r²SCAN, of the electrons alone, at long wavelengths run on TbScTa2O8 [P2, no. 3] finished: optical index n = 2.120, double refraction = 0.099
r2SCAN meta-GGA run on SrAu5 [F-43m, no. 216] finished: calculated density = 14.48 g/cm³, energy above the lowest-energy combination of other phases = 29 meV per atom, cohesive energy = 3.61 eV atom⁻¹, Fermi-level density of states = 0.25 per eV per atom
r2SCAN meta-GGA run on CdZn(SCN)4 [P-1] finished: atomic volume = 19.5 A^3/atom
r²SCAN, of the electrons alone run on rock-salt TlBr [Fm-3m] finished: optical index n = 2.125, double refraction = 0.000; vs experiment: TlBr (cubic, Pm-3m): refractive index = 2.418 (at 589 nm)
r2SCAN meta-GGA run on K2TlCl3 [P4/mmm, no. 123] finished: optical permittivity ε_opt = 3.23
r2SCAN meta-GGA run on K2Mg2TeO6 [C2/m, no. 12] finished: E_form = -2.10 eV atom⁻¹
HSE06 hybrid DFT run on LiCeNS [P4/nmm, no. 129] finished: calculated bandgap energy = 2.42 eV
r²SCAN+rVV10 run on ordered GaI0.5Cl3.5 [C2, no. 5] finished: total magnetic moment per atom = 0.00 μ_B/atom
HSE06 with spin-orbit coupling run on Rb2BiH [Cmcm, no. 63] finished: minimum direct gap minus fundamental gap from HSE06 with spin-orbit coupling = 0.02 eV, HSE06 energy gap without minus with spin-orbit interaction = 0.32 eV
HSE06 hybrid DFT run on LaTeF [P63/mmc, no. 194] finished: calculated bandgap energy = 1.62 eV
r²SCAN+rVV10 run on Tc3O8F5 [P-1] finished: total magnetic moment per atom = 0.00 μ_B/atom
r²SCAN, of the electrons alone run on rock-salt SrTe [Fm-3m] finished: optical index n = 2.305, double refraction = 0.000; vs experiment: refractive index = 2.408 (at 589 nm)
r2SCAN meta-GGA run on HgCdAsBr [I212121, no. 24] finished: calculated min. direct gap = 1.20 eV
r2SCAN meta-GGA run on Si2P4O3F2 [C2, no. 5] finished: calculated density = 2.05 g/cm³, energy above the lowest-energy combination of other phases = 27 meV per atom, cohesive energy = 5.00 eV atom⁻¹
r2SCAN meta-GGA run on MgIr4Al3 [P4/mmm] finished: calculated bandgap energy = 0.00 eV
HSE06 hybrid DFT run on K2Ca(CO3)2 [R-3m, no. 166] finished: E_form = -2.08 eV atom⁻¹
r2SCAN meta-GGA run on TiCoP [Pnma, no. 62] finished: highest Γ-point phonon frequency without LO–TO splitting = 436 cm-1, min. optical phonon freq. = 155 cm-1, root mean square phonon frequency ω_rms = 299 cm-1
r²SCAN+rVV10 with independent particles and r²SCAN+rVV10's gap, at long wavelengths run on Ca2Sn3Te5 [I4/mmm], gap: own, wavelength: 589, thickness: 500 finished: long-wavelength refractive index (IPA) = 5.04, independent-particle birefringence Δn in the long-wavelength limit = 1.716
optB86b-vdW run on WI2F6 [Fmm2, no. 42] finished: total magnetic moment per atom = 0.00 μ_B/atom
r²SCAN+rVV10 run on BaPtBiAs [Cmcm, no. 63] finished: E_form = -0.85 eV atom⁻¹
Boltzmann equation in r²SCAN run on berlinite (AlPO4) [P3121] finished: Wigner coherence term as a fraction of the total lattice thermal conductivity at 300 K (r2SCAN, Boltzmann transport) = 17 %, lattice thermal conductivity (κxx + κyy + κzz)/3 at 300 K in r2SCAN = 3.33 W/(m K), max-to-min anisotropy ratio of the phonon thermal conductivity at 300 K from r²SCAN BTE calculations = 1.93, r2SCAN BTE phonon thermal conductivity κph in the direction of poorest heat conduction at 300 K = 2.54 W/(m K), mean relative spectral width of the phonon modes at 300 K from Boltzmann transport theory at the r²SCAN level = 2.7 %
r²SCAN+rVV10 run on Mg2Zn2TeSe3 [Amm2] finished: calculated density = 4.38 g/cm³, energy above the lowest-energy combination of other phases = 67 meV per atom, cohesive energy = 3.21 eV atom⁻¹
PBEsol with the coupling to phonons run on C15 Laves phase BaPd2 [Fd-3m, no. 227] finished: electronic heat capacity coefficient γel = 1.57 mJ/(mol K²)
r²SCAN+rVV10 run on MgMnBr6 [R-3, no. 148] finished: E_form = -1.00 eV atom⁻¹
r2SCAN meta-GGA run on YPdIn2 [Cmcm, no. 63] finished: ⟨σ_abs⟩/V over the 700–1350 nm band for a small sphere in H₂O = 5.5 μm² per μm³, ⟨σ_abs⟩/V over the 400–700 nm band for a small sphere in H₂O = 17.6 μm² per μm³
r2SCAN meta-GGA run on ZrOsSb [F-43m, no. 216] finished: calculated density = 10.48 g/cm³, energy above the lowest-energy combination of other phases = 72 meV per atom, cohesive energy = 5.92 eV atom⁻¹, Fermi-level density of states = 1.28 per eV per atom
HSE06 hybrid DFT run on CdZnOF2 [Cc, no. 9] finished: calculated min. direct gap = 2.48 eV
r2SCAN meta-GGA run on Cu3SbS4 [P-43m, no. 215] finished: ε∞ (r2SCAN) = 5.26
r²SCAN+rVV10 run on ordered Na0.5Li1.5Pt [P-6m2, no. 187] finished: total magnetic moment per atom = 0.00 μ_B/atom
r2SCAN meta-GGA run on TiNb2Sn [F-43m, no. 216] finished: atomic volume = 18.2 A^3/atom
r²SCAN+rVV10 run on CaLu2Se4 [I41/amd, no. 141] finished: calculated density = 6.36 g/cm³, energy above the lowest-energy combination of other phases = 63 meV per atom, cohesive energy = 5.27 eV atom⁻¹; vs experiment: CaLu2Se4 (rhombohedral): density = 6.1 g/cm³ (X-ray)
r²SCAN, of the electrons alone, at long wavelengths run on AgZn2InTe4 [I-42m, no. 121] finished: double refraction = 0.017, optical index n = 2.951